Computed values

Ge5Si (space group No. 44) | PBEsol | theoretical bandgap 0.30 eV
Ti6VSiC4 (space group No. 187), +3% (10-10) biaxial strain | PBEsol (remark: doubtful) | E_strain 22.87 meV atom⁻¹